Calculated properties

r2SCAN+rVV10 predicts that polar orthorhombic (Pca21) ZrO₂ with Ti on 9.38% of the cation sites (zero stress, single Zr₂₉Ti₃O₆₄ SQS, homogeneous polarization switching via the tetragonal phase) (remark: not checked against measurements) has a ferroelectric switching barrier of 33.8 meV per formula unit, an end-point energy difference of the switching path (final minus initial) at fixed dopant arrangement of 4.6 meV per formula unit and a spontaneous polarization P_s (half the switched charge along c) of 49.9 μC/cm².
r2SCAN+rVV10 predicts that Gd-doped wurtzite Al₀.₆₇Sc₀.₃₃N with Gd on 12.5% of cation sites (stress-free, single Al₂₆Sc₁₆Gd₆N₄₈ special quasirandom structure, lowest-barrier path found without constraints for polarization reversal in 48 formula units) (remark: not checked against measurements) has a ferroelectric switching barrier of 53.6 meV per formula unit.
PBEsol gives wurtzite Al0.83Sc0.17N with Y on 8.33% of the cation sites (stress-free, one quasi-random Al36Sc8Y4N48 cell, uniform polarization reversal through the layered hexagonal structure) (remark: not checked against measurements) a ferroelectric switching barrier of 114.7 meV per formula unit and an end-point energy difference of the switching path (final minus initial) at fixed dopant arrangement of 3.5 meV per formula unit.
HSE06 on r2SCAN+rVV10 geometries gives Pca2₁ Hf₀.₅Zr₀.₅O₂ with 6.25% Gd on cation sites, compensated by vacancies on 1.56% of O sites ((001) film with ε_xx = ε_yy = -3% in the film plane, one Hf₁₅Zr₁₅Gd₂O₆₃ SQS supercell, all polar units switched together via the tetragonal phase) (remark: not checked against measurements) a ferroelectric switching barrier of 47.2 meV per formula unit.
r2SCAN predicts that Gd-doped wurtzite AlN with Gd on 16.7% of cation sites ((0001) film under -2% biaxial strain, one quasirandom Al₄₀Gd₈N₄₈ supercell, lowest of the unconstrained polarization-reversal paths found, 48 f.u. reversed) (remark: not checked against measurements) has a ferroelectric switching barrier of 68.9 meV per formula unit.
PBEsol gives wurtzite Al0.83Sc0.17N with La on 8.33% of the cation sites (stress-free, one quasi-random Al36Sc8La4N48 cell, uniform polarization reversal through the layered hexagonal structure) (remark: not checked against measurements) a ferroelectric switching barrier of 162.9 meV per formula unit, an end-point energy difference of the switching path (final minus initial) at fixed dopant arrangement of 5.9 meV per formula unit and a spontaneous polarization P_s (half the switched charge along c) of 114.8 μC/cm².
HSE06 on r2SCAN+rVV10 geometries predicts that Pca2₁ HfO₂ with 3.12% Ca on cation sites, compensated by vacancies on 1.56% of O sites ((111) film under -1% biaxial strain, one quasirandom Hf₃₁CaO₆₃ supercell, lowest of the unconstrained polarization-reversal paths found, 32 f.u. reversed) (remark: not checked against measurements) has a ferroelectric switching barrier of 38.4 meV per formula unit.
r2SCAN gives wurtzite GaN with Mg on 12.5% of the cation sites and compensating vacancies on 4.17% of the N sites (stress-free, one quasi-random Ga42Mg6N46 cell, uniform polarization reversal through the layered hexagonal structure) (remark: not checked against measurements) a ferroelectric switching barrier of 364.8 meV per formula unit and an end-point energy difference of the switching path (final minus initial) at fixed dopant arrangement of 7.2 meV per formula unit.
LDA predicts that Pca2₁ Hf₀.₅Zr₀.₅O₂ with 6.25% Mg on cation sites, compensated by vacancies on 3.12% of O sites (zero stress, single Hf₁₅Zr₁₅Mg₂O₆₂ SQS, homogeneous polarization switching via Pbcm, O ions crossing the cation planes) (remark: not checked against measurements) has a ferroelectric switching barrier of 156.0 meV per formula unit, an end-point energy difference of the switching path (final minus initial) at fixed dopant arrangement of 18.6 meV per formula unit and a spontaneous polarization P_s (half the switched charge along c) of 69.4 μC/cm².
r2SCAN predicts that polar orthorhombic (Pca21) Hf0.5Zr0.5O2 with Y on 6.25% of the cation sites, Ti on 3.12% of the cation sites and compensating vacancies on 1.56% of the O sites (stress-free, one quasi-random Zr15Hf14Y2TiO63 cell, lowest unconstrained path found for polarization reversal in 32 formula units) (remark: not checked against measurements) has a ferroelectric switching barrier of 26.1 meV per formula unit.
r2SCAN+rVV10 gives La-doped wurtzite Ga₀.₇₅Sc₀.₂₅N with La on 4.17% of cation sites (no applied stress, one quasirandom Ga₃₄Sc₁₂La₂N₄₈ supercell, single-domain homogeneous reversal by way of the h-BN-type structure) (remark: not checked against measurements) a ferroelectric switching barrier of 267.8 meV per formula unit, an end-point energy difference of the switching path (final minus initial) at fixed dopant arrangement of 7.5 meV per formula unit and a spontaneous polarization P_s (half the switched charge along c) of 117.3 μC/cm².
PBEsol predicts that Pca2₁ ZrO₂ with 3.12% Sr on cation sites, compensated by vacancies on 1.56% of O sites ((111) thin film, in-plane biaxial strain +3%, one Zr₃₁SrO₆₃ quasirandom supercell, homogeneous ferroelectric switching along the polar/spacer layer-exchange path) (remark: not checked against measurements) has a ferroelectric switching barrier of 16.3 meV per formula unit, an end-point energy difference of the switching path (final minus initial) at fixed dopant arrangement of 8.4 meV per formula unit and a spontaneous polarization P_s (half the switched charge along c) of 39.8 μC/cm².
LDA gives polar orthorhombic (Pca21) ZrO2 with Mg on 3.12% of the cation sites and compensating vacancies on 1.56% of the O sites ((001) film at +2% biaxial strain, one quasi-random Zr31MgO63 cell, uniform polarization reversal with the polar and spacer layers swapping roles) (remark: not checked against measurements) a ferroelectric switching barrier of 24.5 meV per formula unit, an end-point energy difference of the switching path (final minus initial) at fixed dopant arrangement of 14.7 meV per formula unit and a spontaneous polarization P_s (half the switched charge along c) of 46.3 μC/cm².
r2SCAN gives Pca2₁ ZrO₂ with 6.25% Mn on cation sites, compensated by vacancies on 3.12% of O sites (zero stress, single Zr₃₀Mn₂O₆₂ SQS, homogeneous polarization switching via Pbcm, O ions crossing the cation planes) (remark: not checked against measurements) a ferroelectric switching barrier of 131.2 meV per formula unit, an end-point energy difference of the switching path (final minus initial) at fixed dopant arrangement of 0.1 meV per formula unit and a spontaneous polarization P_s (half the switched charge along c) of 65.1 μC/cm².
HSE06 on r2SCAN+rVV10 geometries predicts that Sc-doped wurtzite AlN with Sc on 25% of cation sites ((0001) film under +3% biaxial strain, one quasirandom Al₃₆Sc₁₂N₄₈ supercell, lowest of the unconstrained polarization-reversal paths found, 48 f.u. reversed) (remark: not checked against measurements) has a ferroelectric switching barrier of 54.0 meV per formula unit.
PBEsol gives polar orthorhombic (Pca21) Hf0.5Zr0.5O2 with Y on 6.25% of the cation sites and compensating vacancies on 1.56% of the O sites (stress-free, one quasi-random Hf15Zr15Y2O63 cell, uniform polarization reversal with oxygen crossing the cation planes, through Pbcm) (remark: not checked against measurements) a ferroelectric switching barrier of 148.8 meV per formula unit, an end-point energy difference of the switching path (final minus initial) at fixed dopant arrangement of 3.3 meV per formula unit and a spontaneous polarization P_s (half the switched charge along c) of 66.4 μC/cm².
r2SCAN+rVV10 gives O-deficient orthorhombic Pca2_1 HfO₂ with uncompensated vacancies on 1.56% of the O sites ((111) film at +2% biaxial strain, Hf32O63 cell, uniform polarization reversal with the polar and spacer layers swapping roles) (remark: not checked against measurements; another path to the same state is lower) a ferroelectric switching barrier of 75.1 meV per formula unit.
LDA predicts that In-doped wurtzite AlN with In on 33.3% of cation sites ((0001) film with ε_xx = ε_yy = -1% in the film plane, one Al₃₂In₁₆N₄₈ SQS supercell, all dipoles reversed together via the layered hexagonal structure) (remark: not checked against measurements) has a ferroelectric switching barrier of 584.1 meV per formula unit, an end-point energy difference of the switching path (final minus initial) at fixed dopant arrangement of -0.2 meV per formula unit and a spontaneous polarization P_s (half the switched charge along c) of 132.5 μC/cm².
HSE06 on r2SCAN+rVV10 geometries predicts that wurtzite AlN with La on 16.7% of the cation sites ((0001) film at +2% biaxial strain, one quasi-random Al40La8N48 cell, uniform polarization reversal through the layered hexagonal structure) (remark: not checked against measurements) has a ferroelectric switching barrier of 343.9 meV per formula unit.
r2SCAN predicts that polar orthorhombic (Pca21) HfO₂ with Ti on 6.25% of the cation sites ((001) film under -1% biaxial strain, one quasirandom Hf₃₀Ti₂O₆₄ supercell, lowest of the unconstrained polarization-reversal paths found, 32 f.u. reversed) (remark: not checked against measurements) has a ferroelectric switching barrier of 33.1 meV per formula unit.
PBEsol predicts that Mg-doped wurtzite ZnO with Mg on 66.7% of cation sites ((0001) film under +2% biaxial strain, one quasirandom Mg₃₂Zn₁₆O₄₈ supercell, lowest of the unconstrained polarization-reversal paths found, 48 f.u. reversed) (remark: not checked against measurements; its saddle is one of uniform reversal) has a ferroelectric switching barrier of 37.6 meV per formula unit.
r2SCAN gives polar orthorhombic (Pca21) HfO2 with Dy on 6.25% of the cation sites and compensating vacancies on 1.56% of the O sites (stress-free, one quasi-random Hf30Dy2O63 cell, uniform polarization reversal with the polar and spacer layers swapping roles) (remark: not checked against measurements; another path to the same state is lower) a ferroelectric switching barrier of 68.7 meV per formula unit.
r2SCAN+rVV10 gives Pca2₁ HfO₂ (biaxial strain +1% in the (011) film plane, domain-wall-free polarization switching through the t-phase) (remark: not checked against measurements; the tetragonal structure is no minimum here, so the path may pass by others) a ferroelectric switching barrier of 88.9 meV per formula unit, a spontaneous polarization P_s (half the switched charge along c) of 51.4 μC/cm² and an out-of-plane spontaneous polarization of 35.9 μC/cm².
r2SCAN predicts that Mg-doped wurtzite ZnO with Mg on 50% of cation sites ((0001) film with ε_xx = ε_yy = -2% in the film plane, one Zn₂₄Mg₂₄O₄₈ SQS supercell, all dipoles reversed together via the layered hexagonal structure) (remark: not checked against measurements) has a ferroelectric switching barrier of 304.3 meV per formula unit and an end-point energy difference of the switching path (final minus initial) at fixed dopant arrangement of -0.1 meV per formula unit.
r2SCAN gives polar orthorhombic (Pca21) Hf0.5Zr0.5O2 with Ga on 6.25% of the cation sites and compensating vacancies on 1.56% of the O sites ((111) film at +1% biaxial strain, one quasi-random Hf15Zr15Ga2O63 cell, uniform polarization reversal with oxygen crossing the cation planes, through Pbcm) (remark: not checked against measurements) a ferroelectric switching barrier of 163.3 meV per formula unit, an end-point energy difference of the switching path (final minus initial) at fixed dopant arrangement of 8.9 meV per formula unit and a spontaneous polarization P_s (half the switched charge along c) of 74.1 μC/cm².
r2SCAN+rVV10 predicts that Sc-doped wurtzite GaN with Sc on 41.7% of cation sites ((0001) film under -1% biaxial strain, one quasirandom Ga₂₈Sc₂₀N₄₈ supercell, lowest of the unconstrained polarization-reversal paths found, 48 f.u. reversed) (remark: not checked against measurements) has a ferroelectric switching barrier of 79.6 meV per formula unit.
r2SCAN+rVV10 predicts that Pca2₁ ZrO₂ with 3.12% Ba on cation sites, compensated by vacancies on 1.56% of O sites ((001) film under 0% biaxial strain, one quasirandom Zr₃₁BaO₆₃ supercell, lowest of the unconstrained polarization-reversal paths found, 32 f.u. reversed) (remark: not checked against measurements) has a ferroelectric switching barrier of 35.5 meV per formula unit.
HSE06 on r2SCAN+rVV10 geometries predicts that Pca2₁ HfO₂ with Gd on 12.5% and Ta on 12.5% of the cation sites (zero stress, single Hf₂₄Gd₄Ta₄O₆₄ SQS, homogeneous polarization switching via Pbcm, O ions crossing the cation planes) (remark: not checked against measurements) has a ferroelectric switching barrier of 167.8 meV per formula unit.
r2SCAN+rVV10 gives La-doped wurtzite Al₀.₆₇Sc₀.₃₃N with La on 8.33% of cation sites ((0001) film with ε_xx = ε_yy = -1% in the film plane, one Al₂₈Sc₁₆La₄N₄₈ SQS supercell, all dipoles reversed together via the layered hexagonal structure) (remark: not checked against measurements) a ferroelectric switching barrier of 368.4 meV per formula unit, an end-point energy difference of the switching path (final minus initial) at fixed dopant arrangement of 11.8 meV per formula unit and a spontaneous polarization P_s (half the switched charge along c) of 110.3 μC/cm².
PBEsol predicts that polar orthorhombic (Pca21) ZrO2 with Gd on 12.5% of the cation sites and Nb on 12.5% of the cation sites (stress-free, one quasi-random Zr24Gd4Nb4O64 cell, uniform polarization reversal with oxygen crossing the cation planes, through Pbcm) (remark: not checked against measurements) has a ferroelectric switching barrier of 112.7 meV per formula unit, an end-point energy difference of the switching path (final minus initial) at fixed dopant arrangement of 0.7 meV per formula unit and a spontaneous polarization P_s (half the switched charge along c) of 66.7 μC/cm².
r2SCAN gives In-doped wurtzite Al₀.₇₅Sc₀.₂₅N with In on 12.5% of cation sites (no applied stress, one quasirandom Al₃₀Sc₁₂In₆N₄₈ supercell, single-domain homogeneous reversal by way of the h-BN-type structure) (remark: not checked against measurements) a ferroelectric switching barrier of 167.3 meV per formula unit, an end-point energy difference of the switching path (final minus initial) at fixed dopant arrangement of 7.4 meV per formula unit and a spontaneous polarization P_s (half the switched charge along c) of 116.3 μC/cm².
r2SCAN+rVV10 predicts that Pca2₁ Hf₀.₅Zr₀.₅O₂ with Al on 12.5% and Nb on 12.5% of the cation sites (zero stress, single Hf₁₂Zr₁₂Al₄Nb₄O₆₄ SQS cell, homogeneous polarization switching with polar and spacer layers interchanged) (remark: not checked against measurements) has a ferroelectric switching barrier of 26.0 meV per formula unit, an end-point energy difference of the switching path (final minus initial) at fixed dopant arrangement of 8.9 meV per formula unit and a spontaneous polarization P_s (half the switched charge along c) of 37.8 μC/cm².